Simulation summary

[DFT (PBEsol)] HfCoNiSi2 (010) surface [C2/m, No. 12], 5.5 Å film: density of states within about 0.2 eV of the Fermi energy = 0.963 states/eV per atom
[DFT (PBE)] face-centered cubic gold (111) surface, 7.1 Å film: work function φ = 5.15 eV [experimental value: work function 5.31 eV (fcc, (111) face)]